{"formula": "a-In-Zn-O (cation ratio In:Zn = 1:2)", "case": "In atom (bonded to 6 O; 3.78 Å from the defect) at an O vacancy holding one H (charge -1; as H on metal; the missing O was bonded to 2 In and 2 Zn; nearest metals Zn at 1.9 Å, In at 2.1 Å, Zn at 2.4 Å, In at 2.5 Å and Zn at 2.9 Å)", "xc": "DFT (r2SCAN)", "remark": "not checked against measurements; a learned potential made the glass; it may ionize in a larger cell; metals trap two of the electrons, and in HSE06 such forms are almost never as stable as charge +1; includes a lasting rearrangement of the glass; without the cell's charged background, about 0.2 eV higher per unit of positive charge; with the core hole its sign may differ", "initial-state In 1s core-level binding energy shift relative to the In average in the defect-free film [eV]": -0.09, "In 1s binding energy shift without final-state effects, relative to the same atom in the absence of the defect [eV]": 0.04}
{"formula": "bare NiSi(010), in the setting Pnma, whose b is the shortest axis", "case": "recoil ejection of Ni from the surface, kick along the outward normal to the Ni atom, which has 3 Ni-Ni and 4 Ni-Si bonds to the surface and lies 0.03 Å below the highest atom, 1.13 nm² cell at 0 K, one trajectory after a recoil of 7.637 eV", "xc": "r2SCAN molecular dynamics", "potential energy change at 109.9 fs [eV]": 5.79, "potential energy change at 141.7 fs [eV]": 6.09, "potential energy change at 185.42 fs [eV]": 6.25}
{"formula": "O interstitial near the Si(110) interface with SiO₂", "case": "3.2 Å into the amorphous SiO2 from interface 1, bonded to 2 Si at charge 0, bonded to 1 H + 1 Si at charge -2, Fermi level at the VBM of Si, against O2 molecules", "xc": "DFT (r2SCAN)", "remark": "one site in one model; not checked against measurements", "E_f (q = 0) [eV]": -2.42}
{"formula": "cobalt cluster (n = 3) on a bare InP(110) substrate", "case": "lowest form found, including any reaction with the surface", "xc": "DFT (PBEsol)", "remark": "the same calculation in r2SCAN+rVV10 missed its lab check; an atom lies within the surface; may include a change of the surface itself; it reacts with the surface, and a lower structure may well be missing", "island binding energy per atom with respect to well-separated adatoms (> 0 if bound) [eV]": 0.64}
{"formula": "amorphous Ga-Zn oxide (Ga:Zn = 1:5)", "case": "Zn atom (bonded to 4 O at 1.96 to 2.01 Å) (the lower in coupling of 2 such), defect-free, quenched sample 7", "xc": "DFT (r2SCAN)", "remark": "such values missed their lab check; a learned potential made the glass", "⁶⁷Zn NMR quadrupolar coupling parameter C_Q [MHz]": -10.9, "asymmetry parameter of the nuclear quadrupole interaction": 0.75}
{"formula": "non-crystalline In–Ga–Zn oxide with [In]:[Ga]:[Zn] = 1:4:1", "case": "Ga atom (with a share of the trapped electrons; neighbours O at 1.89, 1.95 and 1.95 Å; nearest metal Ga at 2.59 Å; 1.56 Å from the defect) at an O vacancy (charge 0; the missing O was bonded to 2 Ga and 1 Zn; nearest metals Ga at 1.5 Å, Ga at 1.6 Å, Zn at 2.2 Å, Zn at 3.6 Å and Zn at 3.6 Å)", "xc": "DFT (r2SCAN)", "remark": "such values missed their lab check; a learned potential made the glass", "nuclear quadrupole coupling constant C_Q of ⁷¹Ga [MHz]": -20.4, "asymmetry parameter of the nuclear quadrupole interaction": 0.42}
{"formula": "diffusion of subsurface S toward the Si-terminated C54-TiSi₂(111) surface", "case": "axes a < b < c, 1.5 S atoms/nm², from its most stable site up to 2.15 Å deep to that on the surface", "xc": "BEEF-vdW on rescaled rev-vdW-DF2 geometries", "remark": "not checked against measurements; the clean surface is partly reconstructed; a host atom moved far off its site; metastable, as a structure with a displaced host atom lies lower; the saddle leads to a state with a displaced host atom", "overall energy barrier without zero-point correction [eV]": 0.31}
{"formula": "Br-substituted H/4H-SiC(0001) (one H atop each outermost Si, 12.2 H per nm² replaced)", "case": "removal of one surface atom as SiBr(g), 0.98 nm² cell", "xc": "RPBE//r2SCAN+rVV10", "remark": "not checked against measurements; a rebuilt layer, which a real surface needn't reach; an upper bound; on the hexagonally stacked one of this polytype's two terraces", "energy required for removal at the least strongly held site found, any ligands being taken from the surface [eV]": 3.89}
{"formula": "α-cristobalite SiO₂(101) with a single-silanol density of 4.9 nm⁻²", "case": "reaction O-Al(NMe2)2* + H2O → O-Al(NMe2)(OH)* + HNMe2 (co-reactant's ligand exchange; following O-H* + Al(NMe2)3 → O-Al(NMe2)2* + HNMe2; the grafted Al is bonded to one O and one OH of the surface), 1.63 nm² cell", "xc": "rev-vdW-DF2//r2SCAN+rVV10", "remark": "not checked against measurements; includes a rearrangement after desorption; other bonds change too", "energy required to desorb the gaseous product [eV]": -0.48}
{"formula": "O vacancy near the interface of SiO2 on Si3N4 (model 2)", "case": "5.4 Å into the amorphous SiO2 from interface 1, at a site bonded to 2 Si", "xc": "hybrid DFT (HSE06)", "remark": "one site in one model; a metastable level; the carrier is trapped on other atoms nearby; its rebonding leaves an atom further out short of a bond; this method missed its lab check", "configuration coordinate displacement ΔQ for the +2/+1 transition [amu^½ Å]": 3.7}
{"formula": "surface reaction PtF₆* → PtF₅* + F* over PtSi(011), Si-terminated, axes b < a < c, with a preadsorbed Pt density of 17.7 per nm²", "case": "1.58 nm² cell", "xc": "optB88-vdW//rev-vdW-DF2", "remark": "the same calculation in rev-vdW-DF2 missed its lab check on clean surfaces' barriers", "activation energy (Ea) relative to the adsorbed reactant state [eV]": 0.80, "Ea,app (from the gas-phase reactant) [eV]": -3.24, "change in transition-state energy from the clean surface, with both energies relative to the gas [eV]": 3.37}
{"formula": "a-Al₂SiO₅", "case": "reaction Al-O + HBr → Al-Br + H-O of one molecule with one Al-O bond, at one 2.09 Å bond picked for a low transition state, with the attacked Al bonded to 5 O, and the leaving O to 1 Si and 2 Al at angles of 92° and 132° to the bond, in the product", "xc": "r2SCAN+rVV10", "remark": "a learned potential made the glass", "Al–O distance (attacked atom to leaving atom) [Å]": 2.76, "distance between the attacked Al and the Br of the molecule [Å]": 2.41, "Br–H distance (Br from the molecule, H the transferred atom) [Å]": 2.23, "distance between the leaving-group oxygen and the transferring hydrogen [Å]": 1.00}
{"formula": "short-circuited MoN(0001)/Hf₀.₅Zr₀.₅O₂(001)/MoN(0001) capacitor with a polar Pca2_1 film and Mo-terminated electrodes", "case": "8 cation planes thick, ordered alloy, NiAs-type MoN strained to fit the film, abrupt single-domain model, polarization counted from cubic fluorite", "xc": "PBEsol on r2SCAN+rVV10 geometries", "remark": "the same calculation in HSE06 missed its lab check; the electrode is strained by up to 8.1%", "electron injection barrier at the electrode from which the polarization points away [eV]": 1.03, "electron barrier Φe at the interface with positive bound polarization charge [eV]": 1.95, "hole barrier Φh at the interface with negative bound polarization charge [eV]": 3.01, "hole SBH at the interface on the head side of the polarization vector [eV]": 2.10}
{"formula": "bare wurtzite ZnO(10-10)", "case": "recoil ejection of Zn from the surface, kick along the outward normal to the Zn atom, which has 4 Zn-O bonds to the surface and lies 0.84 Å below the highest atom, 1.34 nm² cell at 0 K, one trajectory after a recoil of 14.72 eV", "xc": "r2SCAN molecular dynamics", "potential energy change at 8.18 fs [eV]": 0.59, "potential energy change at 16.66 fs [eV]": 1.21, "potential energy change at 23.97 fs [eV]": 2.15, "potential energy change at 33.31 fs [eV]": 3.60, "potential energy change at 41.88 fs [eV]": 5.14, "potential energy change at 53.62 fs [eV]": 7.15}
{"formula": "initially bare monoclinic ZrO2(-111), then modified (O replaced by 2 Cl: 5.3 per nm²)", "case": "recoil ejection of ZrCl3 from the surface, kick along the outward normal to the group ZrCl3 as a whole, which has 3 Zr-Cl bonds to the surface and whose Zr lies 1.59 Å below the highest atom, 1.33 nm² cell at 0 K", "xc": "r2SCAN molecular dynamics", "remark": "not checked against measurements; may be off, as the trajectory didn't conserve energy well; the threshold for a recoil of one of its atoms alone could be quite different", "critical recoil energy for the Zr to be ejected as ZrCl₄ [eV]": 2.00}
{"formula": "gas-phase ion-pair formation e⁻ + Co(CO)(NO)(NMe3) → Co(CO)(NMe3)⁺ + NO⁻ + e⁻", "xc": "PBE0-D3(BJ)//ωB97X-D3(BJ)", "remark": "not checked against measurements", "thermochemical onset at 0 K [eV]": 7.22}
{"formula": "hydroxylated monoclinic HfO2(-111), with 2.3 terminal OH and 2.3 bridging OH per nm²", "case": "surface Hf atom (bonded to 6 O, and to F of the adsorbate; 1.6 Å below the adsorbate-free surface's top heavy atom) beside intact adsorbed CF2, coverage 0.76 per nm²", "xc": "PBEsol ΔSCF on r2SCAN+rVV10 geometries", "remark": "its lab check passed, but had no case like this; its calibration, in a metal, may not carry over; at best metastable, as a reacted form is lower; a bond of the surface opens; less sure for a transition metal in a compound", "Hf 4f7/2 binding energy (referenced to the vacuum level of the adsorbate-free surface, calibrated to one measured line) [eV]": 21.31}
{"formula": "clean TiO₂ anatase (101)", "case": "ordered monolayer of the carboxylic acid C12H24O3 (R-COOH → RCOO* + H*, R = 11-hydroxyundecyl, H* on a surface anion), 2.58 molecules per nm², 1 per cell", "xc": "r2SCAN+rVV10 on rev-vdW-DF2 geometries", "remark": "this kind of calculation missed its lab check; such changes were mostly too negative", "ΔWF upon coating (vacuum-level offset, band bending not included) [eV]": -1.26}
{"formula": "amorphous Ga-Zn oxide (Ga:Zn = 2:1)", "case": "Zn atom (neighbours O at 1.87, 1.95, 1.97 and 2.04 Å; nearest metal Ga at 2.95 Å; 4.42 Å from the defect) at an O vacancy holding one H (charge 0; as H on metal; the missing O was bonded to 3 Ga; nearest metals Ga at 1.7 Å, Ga at 2.0 Å, Ga at 2.0 Å, Zn at 3.5 Å and Ga at 3.5 Å)", "xc": "DFT (r2SCAN)", "remark": "a learned potential made the glass; this form is never the stable one in HSE06", "s-projected atomic spin population (PAW sphere) [electrons]": 0.004, "spin-up minus spin-down p occupancy of the atom's PAW sphere [electrons]": 0.003, "net spin of d character in the atom's projector augmented-wave sphere [electrons]": 0.001}
{"formula": "oxidation of the Si–Si bond in the silicon cluster model Si(OH)₃–SiH₂SiH₃ by aqueous peracetic acid", "case": "3 further explicit waters, etchant at 1 mol/L, multistep oxidation", "xc": "r2SCAN-D4/SMD//B3LYP-D4", "remark": "this method missed its lab check; the change with temperature is unreliable", "log10 k (Eyring, per bond, k in s⁻¹, 80 °C, 1 M etchant)": 2.9}
{"formula": "clean (0001) face of Al₂O₃ in the alpha phase", "case": "Si atom (bonded to 3 H, and to O of the surface) of intact adsorbed SiH3Cl, coverage 0.73 per nm²", "xc": "PBEsol ΔSCF on r2SCAN+rVV10 geometries", "remark": "its lab check passed, but had no case like this; partly dissociated, with a bond stretched by over 18%; at best metastable, as a reacted form is lower; a bond of the surface opens", "Si 2p3/2 binding energy (referenced to the vacuum level of the adsorbate-free surface, calibrated to one measured line) [eV]": 107.38}
{"formula": "Zn(C₂H₅)₂(a) → Zn(C₂H₅)(a) + C₂H₅(a) on zinc-precovered ruthenium (0001) at 15.7 Zn nm⁻²", "case": "1.02 nm² cell", "xc": "harmonic transition-state theory on r2SCAN+rVV10//rev-vdW-DF2", "remark": "the same calculation in rev-vdW-DF2 missed its lab check on clean surfaces' barriers; may be too fast, as any rise to the separated fragments isn't counted", "log₁₀ of the forward rate constant kf (s⁻¹) at 200 °C": 11.6, "log₁₀ of the forward rate constant kf (s⁻¹) at 300 °C": 11.6, "log₁₀ of the forward rate constant kf (s⁻¹) at 400 °C": 11.7, "log10 of the reactive sticking coefficient at 300 °C": 0.0}
{"formula": "H/Ge(001)-(2×1), H-covered everywhere but the reaction site", "case": "reaction SiHCl3(g) → SiCl3* + H* (dissociative adsorption; SiCl3 goes to the Sn atom and H to the Ge atom) at the two atoms of one dimer (bare Ge and bare Sn), 2.56 nm² cell", "xc": "HSE06-D3(BJ)//r2SCAN+rVV10 with a ωB97M-V cluster correction", "remark": "not checked against measurements", "ΔE_ads before reaction (negative if bound) [eV]": -0.60, "ΔE_rxn from the separated reactants to the product [eV]": -1.72}
{"formula": "β-phase Si₃N₄(101̄0) with 4.5 nm⁻² NH₂ and 4.5 nm⁻² NH, with 4.5 nm⁻² NH₂ exchanged for Br", "case": "1.32 nm² cell", "xc": "r2SCAN+rVV10", "VBM of the upper half of the slab vs. vacuum [eV]": -6.24, "vacuum-referenced CBM projected on the upper half of the slab [eV]": -1.82}